{"formula": "GeSi2Sn", "sg": "Fmm2", "case": "(1 0 0) surface plane, 12.1 Å film, hydrogen-capped", "xc": "optB86b-vdW", "electron affinity [eV]": 4.0}
{"formula": "AlAs3In4Sb2", "sg": "R3m", "case": "(11-20) surface plane, 6.5 Å film", "xc": "HSE", "electron affinity [eV]": 4.4}
{"formula": "HfO4W", "sg": "I41md", "case": "(1 1 0) surface plane, 7.2 Å film", "xc": "r²SCAN", "electron affinity [eV]": 3.9}
{"formula": "rhombohedral BaBiO3", "sg": "R-3", "case": "(11-20) surface, 9.3 Å film", "xc": "r²SCAN+rVV10", "electron affinity [eV]": 4.5}
{"formula": "KNa2P", "sg": "Pmmn", "case": "(1 0 0) surface plane, 14.7 Å film", "xc": "TASK", "electron affinity [eV]": 1.1}
{"formula": "HgPb2S3", "sg": "C2/m", "case": "(1 0 0) surface plane, 18.0 Å film", "xc": "r²SCAN", "electron affinity [eV]": 3.8}
{"formula": "BaMgF4", "sg": "Cmcm", "case": "(010) surface, 21.6 Å film", "xc": "HSE", "electron affinity [eV]": 1.0}
{"formula": "HfSeH2", "sg": "R-3m", "case": "sheet, 3 layers", "xc": "rev-vdW-DF2", "electron affinity [eV]": 4.8}
{"formula": "YFeF6", "sg": "C2/m", "case": "sheet, 2 layers", "xc": "HISS", "electron affinity [eV]": 5.3}
{"formula": "As2BaMnO8", "sg": "C2/m", "case": "(1 0 0) surface plane, 4.0 Å film", "xc": "r²SCAN+rVV10", "remark": "not the ground state", "electron affinity [eV]": 6.5}
{"formula": "Ba2BiKO5", "sg": "Immm", "case": "(1 0 0) surface plane, 8.6 Å film", "xc": "r²SCAN+rVV10", "electron affinity [eV]": 2.4}
{"formula": "P2S3", "sg": "Pmn21", "case": "two-dimensional structure, 4 layers", "xc": "r²SCAN+D3(BJ)", "electron affinity [eV]": 3.7}